harmonic transition-state theory on optB88-vdW//rev-vdW-DF2 gives the Al(CH3)2* fragmentation step giving Al(CH3)* + CH3* on an Rh(111) slab (remark: the same calculation in rev-vdW-DF2 missed its lab check on barriers; no saddle was found on the path) a log10 of the forward rate constant in s⁻¹ (200 °C) of 12.9, a log10 of the forward rate constant in s⁻¹ (300 °C) of 13.0, a log10 of the forward rate constant in s⁻¹ (400 °C) of 13.0 and a log10 of the backward rate constant in s⁻¹ (300 °C, per site at unit coverages) of 11.7. r2SCAN+rVV10//rev-vdW-DF2 gives W(CO)4 adspecies on the Si termination of tetragonal WSi2(112) (remark: the same calculation in rev-vdW-DF2 missed its lab check) a formation energy (against W(s), CH4(g), H2O(g) and H2(g)) of 7.08 eV. LAK on r2SCAN geometries gives an In atom (bonded to 6 O at 2.06 to 2.34 Å) in non-crystalline In–Ga–Zn oxide with [In]:[Ga]:[Zn] = 4:1:1 (defect-free, melt-quenched sample 3) (remark: such values missed their lab check, which had only other elements; a learned potential made the glass) a quadrupole coupling C_Q of ¹¹⁵In of 269 MHz. rev-vdW-DF2//r2SCAN+rVV10 gives the reaction MoO2Cl2 → MoO2Cl* + Cl* at a full inhibitor layer of trimethylamine (bound by NMe3 → C3H8N* + ½ H2; 3.3 per nm²), less one molecule per cell, on bare Mo(110) (1.54 nm² cell) (remark: not checked against measurements; an unconfirmed saddle; its electronic state is in doubt) a transition-state energy (relative to the separated reactants) of -4.38 eV. HSE06-D3(BJ)//r2SCAN+rVV10 gives SnCl4 adsorbed on Ge(100)-(2×1) with two H per dimer, one on each dimer atom (1.28 nm² of surface per supercell) (remark: not checked against measurements) a molecular adsorption energy (negative if bound) of -0.64 eV. r2SCAN-D4//ωB97X-D3(BJ) predicts that the gas-phase dissociative ionization e⁻ + HfMe(NMe2)2 → Hf(NMe2)2 + CH3⁺ + 2 e⁻ (remark: not checked against measurements) has a thermochemical threshold energy at 0 K of 13.33 eV. r2SCAN+rVV10 gives Pca2₁ HfO2 with 3.12% Mg on cation sites, compensated by vacancies on 1.56% of O sites (film orientation (001), 0% biaxial strain, Hf31MgO63 simulation cell, one quasi-random structure) a mean Bader charge of Mg of 1.77 e, a mean Bader charge of Hf of 2.73 e and a mean Bader charge of O of -1.37 e. RPBE//r2SCAN+rVV10 gives the etch step (*N)2(*NH)SiF + COF2(g) → (*N)2SiF2 + *NH(COF) (COF2 breaking the Si-N back bond (to *NH)) on Si3N4(0001) (β phase) covered by NH2 at 6.0 per nm² and NH at 6.0 per nm² (periodic surface cell, 1.50 nm² in area) (remark: r2SCAN+rVV10 missed its lab check on barriers) an activation barrier (from the adsorbed state) of 3.31 eV, a transition-state energy (relative to the separated reactants) of 3.35 eV, a reverse barrier of 0.47 eV and an overall barrier (largest rise from any state to a later one) of 3.35 eV.